Calculated properties

We ran HSE06 hybrid DFT on an H interstitial near the interface of fully strained Al0.25Ga0.75As on GaAs(001) (5.6 Å into the Al0.25Ga0.75As from interface 1, bonded to 1 As + 1 Ga at charge +1, bonded to 1 Al at charge -1) (remark: one site in one model) and found that its length of the H atom's shortest bond, to Ga (charge state 0) is 1.671 Å.